When a neutral O monovacancy (V_O) (next to 1 Cu and 1 Ru) in trigonal Ba3RuCu2O9 in #164 (30-atom cell) is calculated with r²SCAN, the average displacement of first-nearest-neighbor atoms away from the defect site is 0.175 Å and the largest displacement magnitude among host-lattice atoms is 0.223 Å.